| Crystal | Symmetry | System | Method | Remark | Result | observed |
|---|---|---|---|---|---|---|
| AsFeO3 | R3m | - | DFT (PBE) | - | calculated largest spacing between adjacent energy levels near the Fermi level 0.884 eV; calculated energy separation between the highest filled and lowest empty states 0.884 eV | - |
| NiCoSi2 | P21, no. 4 | (001) surface plane, 8.8-Å-thick slab | r2SCAN+rVV10 | - | vacuum work function 4.8 eV | - |
| CdBaNa2Sb2 | Pmc21, no. 26 | - | DFT (PBEsol) | - | Debye temperature from elastic constants 178.9 K | - |
| C16 Zr2Ni | I4/mcm | (101) surface, 10.2 Å film | DFT (PBEsol) | - | vacuum work function 3.6 eV | - |
| ordered Hf0.5Ti0.5Si | Pmn21, no. 31 | neutral Hf vacancy (V_Hf), 32-atom cell, chemical potentials of the pure elements | PET-OMAD-S (machine-learned potential) | - | formation energy 3.5 eV | - |
| wurtzite ZnS | P63mc | (11-20) surface, 5.8 Å film | GLLB-SC | - | calculated energy gap 4.8 eV | bulk ZnS (2H, P63mc): band gap 3.91 eV (2 K, gap at Gamma) |
| AgNiCuAl | P4mm | - | DFT (PBEsol) | - | E_f -0.2 eV per atom | - |
| GaInS3 | R32, no. 155 | (10-10) surface plane, 3.7-Å-thick slab | DFT (PBE) | - | ⟨dNN⟩ 2.394 Å; extent of the slab's atomic coordinates along the surface normal 2.821 Å; shortest nearest-neighbor distance 2.314 Å | - |
| WC-type niobium(III) nitride | - | (11-20) surface plane, 8.8-Å-thick slab | BLYP | - | vacuum work function 3.8 eV | NbN (phase not stated): work function 3.92 eV |
| GaAl2Te2S2 | Pm, no. 6 | - | DFT (r2SCAN) | doubtful | hole conductivity effective mass (directional harmonic mean) 1.048 m₀ | - |
| Ga8TeSe3S4 | - | atomically thin sheet | PET-OMAD-S (machine-learned potential) | - | mixing energy relative to isostructural Ga2SeS and Ga2TeS sheets 2.924 meV atom⁻¹ | - |
| SnFe3 | - | slab model of the (0001) surface, approximately 8 Å thick | optB88-vdW | - | vacuum work function 4.5 eV | - |
| wurtzite aluminium nitride | P63mc, no. 186 | - | DFT (PBE) | - | a-axis length 3.130 Å; cell parameter along the c axis 5.018 Å | a = 3.111, c = 4.978 Å (wurtzite, bulk macrocrystals) |
| Ba2Sb | I4/mmm, no. 139 | - | PET-OMAD-S (machine-learned potential) | - | volume 41 Å³/atom | - |
| SrTe2 | Pa-3, no. 205 | (001) surface plane, 7.9-Å-thick slab | DFT (PBE) | - | specific surface energy 0.2 J m-2 | - |
| Ga3Ir | P42/mnm, no. 136 | (100) surface plane, 6.5-Å-thick slab | DFT (r2SCAN) | - | vacuum work function 4.3 eV | - |
| ordered In0.5Ga0.5P | Pmn21, no. 31 | (100) surface plane, 8.0-Å-thick slab | HSE06@PBE | - | calculated energy gap 2.0 eV | bulk In0.5Ga0.5P (phase not stated): band gap 1.8 eV |
| SnAuNi2 | Fm-3m, no. 225 | (110) surface plane, 8.6-Å-thick slab | DFT (PBE) | doubtful: it includes the strain energy of another functional's geometry | specific surface energy 0.9 J m-2 | - |
| cubic cadmium difluoride | - | (111) surface plane, 9.5-Å-thick slab | DFT (PBE) | - | E_vac − E_VBM 8.3 eV | CdF2 (Fm-3m): ionisation energy 11.7 eV (photoemission threshold, UPS) |
| Si2GeO6 | C2 | - | PBE+D3(BJ) | doubtful: it includes the strain energy of another functional's geometry | excess enthalpy over a mechanical mixture of P3221 SiO2 and P3221 GeO2 12.81 meV atom⁻¹ | - |
| GaInBAs3 | P3m1, no. 156 | - | DFT (PBE) | - | E_f 0.1 eV per atom | - |
| Sn5CdS6 | Pm, no. 6 | neutral Sn vacancy (V_Sn) (site 4 of 5), simulation box of 24 atoms | r2SCAN+rVV10 | - | mean outward NN displacement Δr around the defect 0.153 Å; max. displacement of host atoms 0.532 Å | - |
| HgZnF4 | Cmmm | (100) surface, 3.5 Å film | PBEsol+D3(BJ) | - | calculated minimum direct band gap 1.090 eV | - |
| ordered CdS0.625Se0.375 | P3m1, no. 156 | Br substituting for S (Br_S) (site 3 of 5), substituted fraction x = 1/15 | DFT (PBEsol) | - | energy of substitution 0.6 eV | - |